Simulation summary

compound  space group  case  functional  remark  result
Pt2Ag3  R-3m  -  PET-MAD-S 1.6 (machine-learned potential)  -  shear modulus (Hill average) 45.94 GPa; Young's modulus (Hill average) 124.4 GPa; elastic constant C11 260.7 GPa; elastic constant C12 110.7 GPa; elastic constant C13 86.78 GPa; elastic constant C33 202.4 GPa
Fe2CoNiPt2  Amm2  -  GGA-PBEsol  -  density of states within about 0.4 eV of the Fermi level 0.716 states/eV per atom; spin polarisation near the Fermi level -48.92 %; largest spin moment on one atom 2.914 μB; energy of mixing from FeCoPt and FeNiPt in the P63/mmc structure -3.664 meV/atom
In5CP2N2  C2/m  -  GGA-PBEsol  -  density of states within about 0.4 eV of the Fermi level 0.427 states/eV per atom
NbWS3Se  P3m1  neutral Se vacancy (site 1 of 2), 48-atom cell, from the pure elements  r²SCAN  doubtful: it includes the strain energy of another functional's geometry  defect formation energy 3.06 eV
Co8Ga(001)  I4/mmm  7.0 Å thick  SOGGA  doubtful: it includes the strain energy of another functional's geometry  surface energy 2.92 J/m2
RuGaF6  R-3  -  LDA+U  -  largest spin moment on one atom 0.807 μB
Ta5NbMo6  Immm  -  r2SCAN+SOC  -  density of states within about 0.4 eV of the Fermi level 0.725 states/eV per atom
Ag2TeI4(100)  I4/m  12.0 Å thick  r²SCAN  -  calculated band gap 1.15 eV